Computed values

compound, space group, case, functional, remark, result
t-phase ZrO2 (P42/nmc) with 3.12% Sr (cation-site basis) and 1.56% compensating O vacancies (O-site basis), -, "in-plane cell vectors of the polar phase's (111) plane scaled by 0% biaxial strain, own orientation of lowest energy, one special quasi-random Zr31SrO63 cell", DFT-r2SCAN, not checked against measurements, shortest lattice parameter of the pseudocubic cell 5.114 Å; second-longest pseudocubic lattice parameter 5.118 Å; largest pseudocubic lattice parameter 5.231 Å
fivefold site of ScF3(100), -, "reaction Sc(CH3)* + 2 F* → Sc vacancy + ScF2(CH3)(g) at a top Sc atom (originally bonded to 5 F), cell area 1.62 nm²", r2SCAN+rVV10, not checked against measurements; a state may be metastable; the vacancy's form may be peculiar to r2SCAN+rVV10, etch product desorption energy 5.20 eV
gaseous IrF5⁻, -, "doublet, anion of: iridium pentafluoride", ωB97X-D3(BJ), -, ZPE correction 0.274 eV; smallest harmonic wavenumber 102 cm-1; highest harmonic frequency 670 cm-1
α-tin(II) oxide, #129, interstitial Mo, r2SCAN+rVV10, this charge state isn't settled, molybdenum Bader net charge at a total defect charge of +1 1.41 e
the aqueous oxidation of the Si-H bond of Si-H on the dimer of a nine-atom cage cut from Si(100) and capped with H (a cluster model of silicon) by HO2⁻, -, "3 further explicit waters, etchant at 1 mol/L, multistep oxidation", PBE0-D3(BJ)/SMD//B3LYP-D4, this method missed its lab check; the change with temperature is unreliable, common logarithm of the transition-state theory (TST) rate per bond per second in 1 molar etchant at 80 °C 1.2
In adatom defect on a suspended 1T-SnS2 monolayer, -, -, DFT-HSE06, depends on the cell's size; not checked against measurements, "ΔEf (q = 0, solid In reference) 0.36 eV"
D022 TaPd3, I4/mmm, r2SCAN structure, HSE06 + Boltzmann transport with a constant mean free path, the same calculation in r2SCAN missed its lab check, apparent carrier concentration from the magnitude of the mean Hall coefficient at 295 K 3.13 ×10²² cm⁻³; Hall mobility per nm of mean free path at 295 K 1.32 cm²/(V s)
alpha-aluminum(III) oxide, #167, "interstitial N, charge +2, spin 1/2, about C1 symmetry, nucleus: O with 4 Al at 1.87 to 1.93 Å, 2.28 Å from the atom with the most spin", DD-PBE0 on HSE06 geometries, "a lower, rearranged state exists", Fermi contact hyperfine coupling a_iso of ¹⁷O -11.3 MHz; ¹⁷O anisotropic hfi parameter (A∥ − a)/2 -5.92 MHz; site spin magnetisation (Voronoi-cell integration) 0.030 electrons
C diffusion along the Σ3 (112)[1-10] symmetric tilt grain boundary in bcc W, -, -, RPBE, the same calculation in r2SCAN missed its lab check, segregation energy relative to the most stable site in bulk W (negative = favourable) -1.56 eV
zinc-blende BP, F-43m, "Mo on B's site, charge +1, 2 unpaired electrons, no free-carrier scattering, 1e20 defects/cm³", PBEsol (partly with r2SCAN force constants) + T-matrix and Boltzmann transport, "the same calculation in r2SCAN missed its lab check on dopants that give free carriers; leaves out scattering by the defect's spin or reorientation; from a small supercell, whose images affect the defect strongly", reduction in lattice thermal conductivity at room temperature 75 %; Δ(1/κ) at room temperature 6.0 m K/kW
the fourth intermediate in the aqueous cleavage of the Ti-O bond of Ti(OH)3-OTi(OH)3 (a cluster model of TiO2) by H2PO4⁻, -, "3 further explicit waters, etchant at 1 mol/L, a path on which the metal first binds the new group; at this point: with the bond whole and a new group other than water on the metal", B3LYP-D4/C-PCM, -, distance between the central Ti and the leaving O 2.332 Å
lanthanum replacing hafnium paired with a vacancy of oxygen at the 180-degree domain wall on (100) in polar orthorhombic (Pca21) HfO2, -, "with the tetragonal pattern reversed and the polar layers in register, charge +1, defect at (0, 0, 0) and (0.25, -0.25, -0.25) of the non-polar parent's cell, 3-fold O site, one defect per 51 Å² of wall, wall moving with oxygen crossing the cation plane", HSE06 on r2SCAN+rVV10 geometries, not checked against measurements, "domain-wall motion barrier without the defect, for the same wall area 0.097 eV"
MoF5⁺ + H + 2e⁻ channel in electron ionization of gaseous MoHF5, -, -, CCSD(T)//ωB97X-D3(BJ), not checked against measurements; some of this molecule's thresholds have a large triples correction, 0 K thermochemical limit for the reaction 11.27 eV
oxidative attack of Br2 on the Ga–P bond of the Ga(OH)2(H2O)–PH2 cluster model of GaP in water, -, "microsolvated by 3 additional H2O, c(etchant) = 1 mol/L, oxidation in multiple steps", ωB97M-V/C-PCM//B3LYP-D4, "this method missed its lab check; no saddle was found, so a constrained structure stands in for it; in ωB97M-V/SMD it lies below a neighboring minimum, so is no barrier from that side; includes the metal's uptake of water; the metal may hold too few waters", "Gibbs energy of the first transition state relative to the separated reactants (P-Br forms and Br-Br breaks, 25 °C) -3.9 kJ/mol"
gas-phase dissociative electron attachment e⁻ + InMeEt → InMe + C2H5⁻, -, -, PBE0-D3(BJ)//ωB97X-D3(BJ), not checked against measurements, 0 K thermochemical limit for the reaction 1.27 eV
single Ru atom adsorbed on the Ta(110) surface at a biaxial tensile strain of 1.5%, -, -, transition-state theory on RPBE with r2SCAN+rVV10's prefactor, not checked against measurements, jump rate per path along the easiest diffusion direction at 25 °C 7.8 s⁻¹; jump rate per path along the easiest diffusion direction at 100 °C 1500 s⁻¹; jump rate per path along the easiest diffusion direction at 250 °C 570000 s⁻¹; jump rate per path along the easiest diffusion direction at 400 °C 1.6e+07 s⁻¹